Compound, Space group, System, Theory, Remark, Result
hexagonal Al3 Ge2 Mg3 Pt1 (10-10) surface, P-62m, 5.8 Å thin film, r²SCAN, -, D(E) averaged from about 0.2 eV below to about 0.2 eV above EF 0.310 states/eV per atom
NbFeNiGa, I-4m2, "(100) surface, 3.8 Å film", r2SCAN+rVV10, -, D(E) averaged from about 0.2 eV below to about 0.2 eV above EF 0.703 states/eV per atom
HfNb2CN2, I4mm, -, v2-sregTM, -, D(E) averaged from about 0.2 eV below to about 0.2 eV above EF 0.297 states/eV per atom
trigonal Ag3 Mg4 Rh2 (10-10) surface, P-3m1, 7.7 Å thin film, HSE06, -, D(E) averaged from about 0.2 eV below to about 0.2 eV above EF 0.266 states/eV per atom
tetragonal Ag4 Au5 Pt1 (110) surface, P4/mmm, 8.1 Å thin film, GGA-PBEsol, doubtful, D(E) averaged from about 0.2 eV below to about 0.2 eV above EF 0.401 states/eV per atom
cubic Ir1 Ru1 Sc2 (110) surface, Fm-3m, 9.0 Å thin film, GGA-PBEsol, -, D(E) averaged from about 0.2 eV below to about 0.2 eV above EF 0.860 states/eV per atom
orthorhombic Co2 Ni1 Pd6 (001) surface, Fmmm, 11.4 Å thin film, HSE06, -, D(E) averaged from about 0.2 eV below to about 0.2 eV above EF 0.295 states/eV per atom; spin polarization near EF -23.46 %
tetragonal Ag1 Ca1 Cu1 Si2 (100) surface, I-4m2, 4.1 Å thin film, AM05, -, D(E) averaged from about 0.2 eV below to about 0.2 eV above EF 0.622 states/eV per atom
monoclinic Sb1 Se1, C2/m, -, rev-vdW-DF2, -, D(E) averaged from about 0.2 eV below to about 0.2 eV above EF 0.143 states/eV per atom
HfGaAl, P4/nmm, "(100) surface, 9.6 Å film", r²SCAN, -, D(E) averaged from about 0.2 eV below to about 0.2 eV above EF 0.547 states/eV per atom
tetragonal Ag4 Cu1 (110) surface, P4/mmm, 8.1 Å thin film, SOGGA, doubtful, D(E) averaged from about 0.2 eV below to about 0.2 eV above EF 0.284 states/eV per atom
TaNbN2, P-6m2, "(11-20) surface, 7.3 Å film", GGA-PBEsol, -, D(E) averaged from about 0.2 eV below to about 0.2 eV above EF 0.530 states/eV per atom
cubic Cu1 In1 Rh1 Zr1, F-43m, -, r²SCAN, -, D(E) averaged from about 0.2 eV below to about 0.2 eV above EF 0.671 states/eV per atom; Fermi-surface average of vF 3.775 10⁵ m/s
La4 Pt4 Sr1, -, "(100) surface slab, roughly 10 angstroms thick, using the ordered phase's crystallographic axes, outermost lanthanum atoms replaced by yttrium", r²SCAN, -, D(E) averaged from about 0.2 eV below to about 0.2 eV above EF 0.654 states/eV per atom
tetragonal Ge1 Sc1 Zr1 (001) surface, P4/nmm, 7.5 Å thin film, r²SCAN, -, D(E) averaged from about 0.2 eV below to about 0.2 eV above EF 0.505 states/eV per atom
trigonal Fe2 Mn1 Ni1 (11-20) surface, P3m1, 3.7 Å thin film, r2SCAN+rVV10, -, D(E) averaged from about 0.2 eV below to about 0.2 eV above EF 0.685 states/eV per atom; spin polarization near EF -54.74 %; maximum atom-resolved spin moment 4.154 μB
orthorhombic As1 Nb2 P1 (010) surface, Imm2, 10.2 Å thin film, GGA-PBEsol, -, D(E) averaged from about 0.2 eV below to about 0.2 eV above EF 0.601 states/eV per atom
monoclinic Hf2 Se5 Te3 Ti2, Pm, "2D form, number of layers: 3", rVV10, -, D(E) averaged from about 0.2 eV below to about 0.2 eV above EF 0.337 states/eV per atom
rhombohedral Rh (0001) surface, R-3m, 13.1 Å thin film, r²SCAN, -, D(E) averaged from about 0.2 eV below to about 0.2 eV above EF 1.654 states/eV per atom
tetragonal B4 Y1 (101) surface, P4/mbm, 3.5 Å thin film, r²SCAN, -, D(E) averaged from about 0.2 eV below to about 0.2 eV above EF 0.357 states/eV per atom
orthorhombic Nb1 Ni1 Te5, Cmcm, "2D form, 1 layer thick", BEEF-vdW, -, D(E) averaged from about 0.2 eV below to about 0.2 eV above EF 0.327 states/eV per atom
BaCaAu2, P4/mmm, "(110) surface, 5.3 Å film", HSE06, -, D(E) averaged from about 0.2 eV below to about 0.2 eV above EF 0.604 states/eV per atom
BaMg5Pt2, Immm, "(010) surface, 4.1 Å film", r2SCAN+SOC, doubtful, D(E) averaged from about 0.2 eV below to about 0.2 eV above EF 0.550 states/eV per atom
tetragonal Cu1 Fe2 Ni3 (110) surface, P4/mmm, 3.5 Å thin film, HSE06, -, D(E) averaged from about 0.2 eV below to about 0.2 eV above EF 0.241 states/eV per atom; spin polarization near EF -0.84 %; maximum atom-resolved spin moment 3.471 μB
Heusler TiNi2Al (110) surface, -, 4.1 Å thin film, GGA-PBEsol, -, D(E) averaged from about 0.2 eV below to about 0.2 eV above EF 1.132 states/eV per atom
Ru1 V5 W4, -, "(101) surface slab, approximately 9 Å thick, {510} in cubic notation, with tantalum replacing the outermost vanadium", GGA-PBEsol, -, D(E) averaged from about 0.2 eV below to about 0.2 eV above EF 0.928 states/eV per atom
Cr1 Ta3, -, "(110) surface slab, approx. thickness 9 Å, Mn instead of the outermost Cr", optPBE-vdW, -, D(E) averaged from about 0.2 eV below to about 0.2 eV above EF 1.008 states/eV per atom
cubic Al1 Co2 Ru1, Fm-3m, -, LDA, -, D(E) averaged from about 0.2 eV below to about 0.2 eV above EF 1.078 states/eV per atom; Fermi-surface average of vF 2.148 10⁵ m/s; spin polarization near EF -39.74 %; maximum atom-resolved spin moment 1.347 μB
tetragonal Ag1 Al5 Co4, P4/mmm, -, GGA-PBEsol, -, D(E) averaged from about 0.2 eV below to about 0.2 eV above EF 0.494 states/eV per atom; Voigt–Reuss–Hill shear modulus 83.47 GPa; aggregate Young's modulus Y (VRH) 214.2 GPa; second-order elastic constant C11 283.9 GPa; second-order elastic constant C12 99.26 GPa; second-order elastic constant C13 134.9 GPa
cubic Cu2 Hf1 In1 (110) surface, Fm-3m, 6.7 Å thin film, GGA-PBEsol, -, D(E) averaged from about 0.2 eV below to about 0.2 eV above EF 0.675 states/eV per atom
tetragonal Co1 Pd1 Ti1 Zr1 (110) surface, P4mm, 4.2 Å thin film, r²SCAN, -, D(E) averaged from about 0.2 eV below to about 0.2 eV above EF 1.017 states/eV per atom
tetragonal Al5 Ni3 Pt2 (110) surface, P4/mmm, 6.3 Å thin film, HSE06, -, D(E) averaged from about 0.2 eV below to about 0.2 eV above EF 0.320 states/eV per atom